Calculated properties

r2SCAN+U gives Sr3CaCu2O6 (#8) a number of 3d electrons per copper atom in filled states of 9.3, a centroid of the occupied Cu 3d PDOS (E_VBM = 0) of -4.01 eV, a number of 2p electrons per oxygen atom in filled states of 5.3 and a centroid of the occupied O 2p PDOS (E_VBM = 0) of -2.19 eV.
HSE06 gives Rb2HgPuO6 (#12) a calculated minimum direct energy gap of 0.18 eV.
r2SCAN predicts that TbHSe (#187) has an atomic volume of 17 A^3/atom.
r2SCAN+U predicts that cobalt metagermanate (CoGeO3) (#148) has a magnetic moment per atom of 0.0 μB per atom.